Simulation summary

DFT-PBEsol gives Sr₂GdO₄ (space group Pbam) a bulk modulus B of 99 GPa.
PET-OMat-S+D3(BJ) (machine-learned potential) predicts that Y₂VAsO₈ (space group I4̄m2) has a bulk modulus B of 132 GPa.
Stillinger-Weber (force field) predicts that CdHg₃S₂Te₂ (space group R3m) has a bulk modulus B of 51 GPa.
SevenNet-0 (machine-learned potential) gives Ti₈Al₅Ga (space group Immm) a bulk modulus B of 113 GPa.
rVV10 predicts that MoTlOCl₄ (space group C2) has a bulk modulus B of 21 GPa.
BEEF-vdW predicts that SiBiTe₃ (space group P3̄1m) has a bulk modulus B of 11 GPa.
DFT-PBEsol gives Sr₆GeO₈ (space group Fm3̄m) a bulk modulus B of 96 GPa.
MACE-MPA-0 (machine-learned potential) predicts that Au₅Zn₂Ga₂ (space group C2/m) has a bulk modulus B of 80 GPa.
rev-vdW-DF2 predicts that W₂S₃Te (space group P2/m) has a bulk modulus B of 53 GPa.
DFT (r2SCAN) gives Ba2Sr2P2O (space group I4/mmm) a bulk modulus B of 50 GPa.
PET-OMAD-S (machine-learned potential) predicts that Ta₇W (space group P4̄m2) has a bulk modulus B of 196 GPa.
DFT (r2SCAN) predicts that Al₂AsSb (space group R3̄m) has a bulk modulus B of 77 GPa.
PET-OMAD-S (machine-learned potential) gives Ta₂NbWRu₂ (space group Cmmm) a bulk modulus B of 245 GPa.
SevenNet-0 (machine-learned potential) gives Sc3IrRhSn (space group I4/mmm) a bulk modulus B of 117 GPa.
PET-OMat-S (machine-learned potential) gives Ti₂MoAl₈Ni (space group P3m1) a bulk modulus B of 120 GPa.
DFT (r2SCAN) predicts that Ba₆Mg₆In₄GaGe (space group P6̄2m) (remark: doubtful: it relaxed to a cell whose proportions differ from the given one's by over 8%) has a bulk modulus B of 28 GPa.